DFT results

- the hcp Ru(0001) / 4 atomic planes of fcc Ir(111) / hcp Ru(0001) junction, listed from the bottom up, strained by up to 0.4%, close-packed rows parallel: DFT (PBEsol) (remark: the same calculation in r2SCAN missed its lab check; an idealized interface) Ir/upper Ru interface work of adhesion 5.83 J/m2
- rock-salt TiN(001) / hcp Ru(0001) junction, listed from the bottom up, matched at 11:16 surface cells, strained by up to 1.5%, each crystal's close-packed rows turned from the last one's by 4°: DFT (PBEsol) (remark: the same calculation in r2SCAN missed its lab check; an idealized interface; a lower structure may exist) W_ad (Ru on TiN) 2.22 J/m2
- interface between hcp Ru(0001) and bcc Mo(110), listed from the bottom up, matched at 12:11 surface cells, strained by up to 2%, each crystal's close-packed rows turned from the last one's by 14°: DFT (PBEsol) (remark: the same calculation in r2SCAN missed its lab check; an idealized interface) W_ad (Mo on Ru) 5.25 J/m2
- CsCl-type NiAl(110) / L12 Al3Sc(111) junction, listed from the bottom up, matched at 10:4 surface cells, strained by up to 0.6%, each crystal's close-packed rows turned from the last one's by 6°: r2SCAN meta-GGA (remark: this method missed its lab check; an idealized interface) work of adhesion (WoA) at the bottom NiAl/top Al3Sc interface 2.40 J/m2
- bcc-Nb(110)/fcc-Cu(111) heterostructure, listed from the bottom up, matched at 10:14 surface cells, strained by up to 1.6%, each crystal's close-packed rows turned from the last one's by 9°: r2SCAN meta-GGA (remark: this method missed its lab check; an idealized interface) W_ad (Cu on Nb) 3.29 J/m2
- fcc Rh(111) / Mo-terminated A15 Mo3Si(001) junction, listed from the bottom up, matched at 15:4 surface cells, strained by up to 1.4%, each crystal's close-packed rows turned from the last one's by 14°: DFT (PBEsol) (remark: the same calculation in r2SCAN missed its lab check; an idealized interface) work of adhesion between lower Rh and upper Mo3Si 5.42 J/m2
- coincidence interface of W(110) with Al-terminated α-Al2O3(0001), matched at 11:4 surface cells, rotated by 7.1°, Al2O3 strained by 3% and -3.4%: RPBE (remark: the same calculation in r2SCAN missed its lab check; an idealized interface; the partner is strained, as a thick film wouldn't be) W_ad 0.99 J/m2, ideal work of separation, with no transfer of interfacial atoms between the faces 1.72 J/m2
- stack of hcp titanium (0001) topped by hcp ruthenium (0001), the lowest in energy of 3 small samples, listed from the bottom up, matched at 13:16 surface cells, strained by up to 1.1%, each crystal's close-packed rows turned from the last one's by 14°, with about 50% of the atoms exchanged at random between the two interfacial planes: RPBE (remark: the same calculation in r2SCAN missed its lab check; the mixing is imposed, and needn't be stable) adhesion energy of Ru on Ti, including the unmixing energy 5.13 J/m2
- bcc Mo(110) / 4 atomic planes of bcc Ta(110) / fcc Cu(111) junction, listed from the bottom up, matched at 7:7:9 surface cells, strained by up to 3.9%, each crystal's close-packed rows turned from the last one's by 0° then 6°: DFT (PBEsol) (remark: the same calculation in r2SCAN missed its lab check; an idealized interface) work of adhesion (between the lower Mo and the Ta) 6.08 J/m², Ta/upper Cu interface work of adhesion 3.77 J/m2
- coincidence interface of IrAl(110) with Ta-terminated WC-type TaN(0001), matched at 9:16 surface cells, rotated by 5.9°, TaN strained by -0.4% and -4.2%: DFT (PBEsol) (remark: the same calculation in r2SCAN missed its lab check; an idealized interface; the partner is strained, as a thick film wouldn't be) W_ad 4.89 J/m2
- hcp Ru(0001) / 3 atomic planes of Ta-terminated rock-salt TaN(111) / fcc Rh(111) junction, listed from the bottom up, matched at 4:3:4 surface cells, strained by up to 0.3%, each crystal's close-packed rows turned from the last one's by 30° then 30°: r2SCAN meta-GGA (remark: this method missed its lab check; an idealized interface; it has moments that may be an artifact) work of adhesion (W_adh) of the TaN interlayer to the lower Ru 5.98 J/m2, adhesion energy between the TaN and the upper Rh 6.04 J/m2
- coincidence interface of Ir(111) with Si-terminated 3C-SiC(111), matched at 4:3 surface cells, rotated by 30°, SiC strained by 1.9% and 1.9%: r2SCAN meta-GGA (remark: this method missed its lab check; an idealized interface) W_ad 4.42 J/m2
- L12 Al3Sc(111) / 4 atomic planes of W2N (fcc metal with ordered N in half of its octahedral holes)(001) / L12 Al3Sc(111) junction, listed from the bottom up, matched at 3:5:3 surface cells, strained by up to 3.1%, close-packed rows parallel, the two leads twinned: RPBE (remark: the same calculation in r2SCAN missed its lab check; an idealized interface) work of adhesion between W2N and upper Al3Sc 2.25 J/m2
- hcp Ru(0001) / Al2Mo-terminated R-3c Al5Mo(0001) junction, listed from the bottom up, matched at 3:1 surface cells, strained by up to 2.3%, close-packed rows parallel: r2SCAN meta-GGA (remark: this method missed its lab check; an idealized interface) work of adhesion between lower Ru and upper Al5Mo 4.75 J/m2
- the CsCl-type NiAl(110) / 4 atomic planes of bcc Mo(110) / CsCl-type NiAl(110) junction, listed from the bottom up, matched at 4:6:4 surface cells, strained by up to 2.5%, each crystal's close-packed rows turned from the last one's by 16° then 16°: r2SCAN meta-GGA (remark: this method missed its lab check; an idealized interface) adhesion work at the Mo/top NiAl interface 3.75 J/m2
- coincidence interface of Al3Sc(111) with Si-terminated 3C-SiC(111), matched at 4:13 surface cells, rotated by 13.9°, SiC strained by 4.1% and 4.1%: r2SCAN meta-GGA (remark: this method missed its lab check; an idealized interface; the partner is strained, as a thick film wouldn't be; its electronic or magnetic state is unsure) W_ad 2.43 J/m2